First-principles data

Hf2TiPd4Sb4 [I-42m] / r2SCAN meta-GGA / B/G 2.57 / speed of longitudinal sound waves 4.42 km s⁻¹ / speed of sound (transverse waves) 2.24 km s⁻¹ / Debye-averaged speed of sound 2.51 km s⁻¹ / Debye temperature 266 K / κ$_{ph}$,min 0.63 W/(m K)
MnCr$_{3}$P$_{6}$O$_{24}$ [P1, no. 1] / r2SCAN+U / mean Mn spin magnetic moment including the spin polarization it induces 2.6 Bohr magnetons
ScTbNa$_{2}$Se$_{4}$ [P2/m, no. 10] / r2SCAN shifted to the HSE06 gap (remark: 4f levels left out) / theoretical E$_{onset}$ − E$_{g}$ 0.75 eV / threshold energy for direct absorption of 10 per micrometer 3.29 eV / linear absorption coefficient (direct transitions, 589 nm) 0.00 per μm / photovoltaic efficiency limit of a 0.5 μm film from direct optical transitions 4.8 %
Ba3Ta2O8 [R-3m] / r2SCAN meta-GGA / average net Bader charge per Ba atom 1.64 e / average net Bader charge per Ta atom 2.75 e / average net Bader charge per O atom -1.30 e
AlRh$_{4}$La$_{2}$Ge$_{3}$ [P$\bar{4}$m2, no. 115] / r2SCAN meta-GGA / theoretical VBM–CBM gap 0.00 eV
PdLa$_{2}$Sb$_{2}$ [P6$_{3}$mc, no. 186] / r2SCAN+rVV10 / intensity reflection coefficient at 450 nm 37 % / intensity reflection coefficient at 550 nm 38 % / intensity reflection coefficient at 633 nm 41 % / intensity reflection coefficient at 650 nm 42 %
BaCuCO$_{3}$F$_{2}$ [P6$_{3}$/m, no. 176] / r2SCAN shifted to the HSE06 gap / refractive index in the long-wavelength limit 1.67 / ε$_{inf}$ 2.78 / index of refraction at 589 nm 1.69 / long-wavelength refractive-index anisotropy 0.099 / Δn at 589 nm 0.115 / Abbe value 37
Au$_{2}$Pd$_{4}$Mn [P1, no. 1] / r2SCAN meta-GGA / D(E$_{F}$) with spin-orbit interaction 0.37 per eV per atom
HfIn$_{2}$F$_{6}$ [P$\bar{3}$m1, no. 164] / HSE06 hybrid DFT / theoretical VBM–CBM gap 1.62 eV
TcK$_{3}$O$_{5}$ [P3$_{1}$21, no. 152] / r2SCAN meta-GGA / V/N 17.1 Å^3/atom
CuAsS$_{2}$ [R$\bar{3}$, no. 148] / r2SCAN meta-GGA / m$_{e}$* (∥ ab) 2.4 m0 / electron m* (∥ c) 1.1 m0
AgPtSbO6 [P-31c] / r2SCAN meta-GGA / average net Bader charge per Ag atom 1.20 e / average net Bader charge per Pt atom 1.78 e / average net Bader charge per Sb atom 2.99 e / average net Bader charge per O atom -1.00 e
ZnSr$_{3}$ [Pnma, no. 62] / r2SCAN meta-GGA / nearest-neighbour Sr–Zn distance 3.25 angstrom
Pu$_{3}$NH$_{5}$ [C2/c, no. 15] / r2SCAN meta-GGA / nearest-neighbour N–Pu distance 2.22 angstrom / nearest-neighbour H–Pu distance 2.31 angstrom
UScO$_{4}$ [P2$_{1}$/c, no. 14] / r2SCAN+U / V/N 13.7 Å^3/atom
AlAuY$_{2}$ [Amm2, no. 38] / r2SCAN meta-GGA / imaginary part of the interband dielectric function at 3 eV 5.4 / imaginary part of the interband dielectric function at 5 eV 7.9